According to RPBE, an As DB (backed by 2 Ga) near the Al2O3/GaAs(001) interface (As-terminated GaAs) (0.7 Å into the GaAs from interface 1, the upper As-terminated (001) face of GaAs against Al2O3, total charge 0, reaction: among the atoms of As• + NH3, a step that breaks As-As, Al-N and N-H and forms As-N, As-H and Al-N) (remark: one path at one site in one model; not checked against measurements) has a reaction energy (final less initial state) of 0.72 eV.